Computed values

Q: What does PBEsol give for Zn3CdMgTe5 (R3m)?
A: The hole effective mass mh* harmonically averaged over directions is 0.256 m_e.

Task: estimate the PBE+D3(BJ) result for ZrPtS4 (P2/m) (-4.5% uniaxial strain along [010], other dimensions held) (remark: doubtful).
Answer: hole effective mass mh* harmonically averaged over directions 0.534 m_e

Q: What does PBE give for MoNiSr2O6 (Fm-3m) (at 4.5 GPa) (remark: doubtful)?
A: The hole effective mass mh* harmonically averaged over directions is 0.679 m_e.

Task: estimate the r²SCAN result for SnSi2Ge3 (Cc) (+0.75% biaxial strain in the (001) plane).
Answer: hole effective mass mh* harmonically averaged over directions 0.113 m_e, energy relative to the unstrained structure 1.319 meV atom⁻¹ and average in-plane stress (tensile positive) 1.318 GPa

Task: estimate the PBEsol result for NbScSr2O6 (Amm2) (-3% biaxial strain in the (010) plane) (remark: doubtful).
Answer: hole effective mass mh* harmonically averaged over directions 0.779 m_e and energy relative to the unstrained structure 22.99 meV atom⁻¹

Q: What does rSCAN give for NbScCa2O6 (P4/mmm) (on the lattice of Sr2ScNbO6)?
A: The hole effective mass mh* harmonically averaged over directions is 1.414 m_e.

Q: What does PBEsol give for GeSi2N4 (P2_1/m) (at 15 GPa)?
A: The hole effective mass mh* harmonically averaged over directions is 1.091 m_e.

Task: estimate the PBEsol result for a two-dimensional structure of GeP (+2.4% biaxial strain in its plane) (remark: doubtful).
Answer: hole effective mass mh* harmonically averaged over directions 1.642 m_e

Task: estimate the PBEsol result for alpha-quartz GeO2 (remark: doubtful).
Answer: hole effective mass mh* harmonically averaged over directions 5.046 m_e

Q: What does PBEsol give for Cd3Mg5S8 (P-42m)?
A: The hole effective mass mh* harmonically averaged over directions is 0.547 m_e and the relative energy vs. P-4 ordering is 0.584 meV atom⁻¹.

Q: What does PBE give for Sc3InO6 (Pm) (remark: doubtful)?
A: The hole effective mass mh* harmonically averaged over directions is 1.271 m_e.

Q: What does GFN1-xTB (tight binding) give for 6H-SiC (+3% biaxial strain in the (0001) plane)?
A: The hole effective mass mh* harmonically averaged over directions is 0.747 m_e, the energy relative to the unstrained structure is 29.44 meV atom⁻¹ and the average in-plane stress (tensile positive) is 13.24 GPa.
In the lab, unstrained SiC (6H, P63mc) shows a hole mass of 1 m_e (single overall value).

Task: estimate the GFN1-xTB (tight binding) result for Si2C3 (I-4m2) (+2.4% uniaxial strain along [001]) (remark: doubtful).
Answer: hole effective mass mh* harmonically averaged over directions 1.040 m_e

Task: estimate the r²SCAN result for AgKCsSbCl6 (F-43m).
Answer: hole effective mass mh* harmonically averaged over directions 0.396 m_e

Task: estimate the PBE result for Al5GaAs6 (Pmm2) (+1.5% biaxial strain in the (001) plane).
Answer: hole effective mass mh* harmonically averaged over directions 0.187 m_e, energy relative to the unstrained structure 3.370 meV atom⁻¹ and average in-plane stress (tensile positive) 1.523 GPa

Q: What does vdW-DF-cx give for In2B3N5 (Fmm2) (at 1 GPa) (remark: doubtful)?
A: The hole effective mass mh* harmonically averaged over directions is 1.066 m_e.

Task: estimate the LDA result for a two-dimensional structure of W2S3Se (+3% uniaxial strain along a shortest lattice vector, other dimensions held) (remark: doubtful).
Answer: hole effective mass mh* harmonically averaged over directions 2.911 m_e

Q: What does rVV10 give for Sn4SOSeTe (Pm) (remark: doubtful: the gap is so narrow that the bands may be inverted)?
A: The hole effective mass mh* harmonically averaged over directions is 0.436 m_e.

Task: estimate the PBEsol result for SnGeSi6 (Pm) (+1.5% uniaxial strain along [010], other dimensions held) (remark: doubtful: the gap is so narrow that the bands may be inverted).
Answer: hole effective mass mh* harmonically averaged over directions 0.162 m_e

Q: What does r²SCAN+D3(BJ) give for Hg3S2Te (C2) (P1 order with 13% unlike pairs)?
A: The hole effective mass mh* harmonically averaged over directions is 0.850 m_e.

Task: estimate the rev-vdW-DF2 result for zinc-blende GaN (F-43m) (+3% biaxial strain in the (110) plane).
Answer: hole effective mass mh* harmonically averaged over directions 0.256 m_e, energy relative to the unstrained structure 24.09 meV atom⁻¹ and average in-plane stress (tensile positive) 10.43 GPa
In experiments on unstrained GaN (P63mc), the hole mass is 0.6 m_e (density-of-states).

Q: What does WC give for YLaMgO4 (I4mm) (remark: doubtful)?
A: The hole effective mass mh* harmonically averaged over directions is 1.534 m_e.

Task: estimate the PBE result for Nb2SnNiO8 (C2/m) (-1% biaxial strain in the (001) plane) (remark: doubtful).
Answer: hole effective mass mh* harmonically averaged over directions 7.180 m_e

Q: What does WC give for LiCsClBr (R3m) (at 1.5 GPa) (remark: doubtful)?
A: The hole effective mass mh* harmonically averaged over directions is 1.177 m_e.

Q: What does PBEsol give for a two-dimensional structure of CdSeMoO6 (+1.5% biaxial strain in its plane)?
A: The hole effective mass mh* harmonically averaged over directions is 2.391 m_e, the energy relative to the unstrained structure is 1.692 meV atom⁻¹ and the average in-plane stress (tensile positive) is 1.912 N/m.

Q: What does PBEsol give for Ge2HfZrO6 (P4/mmm) (remark: doubtful)?
A: The hole effective mass mh* harmonically averaged over directions is 1.602 m_e.

Task: estimate the LDA result for a two-dimensional structure of InCl.
Answer: hole effective mass mh* harmonically averaged over directions 0.621 m_e and mean in-plane stiffness (2D Young's modulus) 11.89 N/m

Q: What does GLLB-SC give for Ta2O5 (Pmmn) (+1.5% uniaxial strain along [001]) (remark: doubtful)?
A: The hole effective mass mh* harmonically averaged over directions is 2.350 m_e.

Q: What does r²SCAN+rVV10 give for Sc2Ge2Te5 (P-3m1) (+1% biaxial strain in the (11-20) plane) (remark: doubtful)?
A: The hole effective mass mh* harmonically averaged over directions is 0.873 m_e.

Task: estimate the AM05 result for Ge2CO6 (C222) (remark: doubtful).
Answer: hole effective mass mh* harmonically averaged over directions 3.284 m_e

Q: What does rev-vdW-DF2 give for RuO4 (C2/c) (-0.75% biaxial strain in the (100) plane) (remark: doubtful)?
A: The hole effective mass mh* harmonically averaged over directions is 4.528 m_e.

Q: What does GLLB-SC give for K2CaC2O6 (R-3m) (+4.5% uniaxial strain along [1-100]) (remark: doubtful)?
A: The hole effective mass mh* harmonically averaged over directions is 2.905 m_e.